Computed values

| formula | system | method | remark | harmonic normal-mode frequency [cm-1] |
|---|---|---|---|---|
| α-cristobalite SiO2(101) with a single-silanol density of 4.9 nm⁻² | gain peak (mostly the bend of CH bonded to two C and Ru; the lower in wavenumber of 2 such) in the infrared difference spectrum (after less before, reacting groups only, field normal to the surface, 20 cm-1 line width) of the step O-H* + Ru(EtCp)(dmpd) → O-Ru(EtCp)* + Hdmpd (dmpd = 2,4-dimethylpentadienyl), slab model with a cell area of 1.6 nm² | r2SCAN+rVV10 | such values missed their lab check in r2SCAN+rVV10; the product may have lower forms | 1329 |